Calculated properties

1. MoO$_{3}$ (molybdenum trioxide), nanosheet, +1.5% in-plane biaxial strain: HSE06 IP 9.65 eV
2. MoSSe, nanosheet, -1% in-plane biaxial strain: PBE (remark: doubtful) IP 5.19 eV
3. HfSSe, sheet, -0.5% biaxial strain in its plane: PBEsol IP 5.62 eV
4. InTe, sheet, +2% biaxial strain in its plane: PBEsol IP 5.39 eV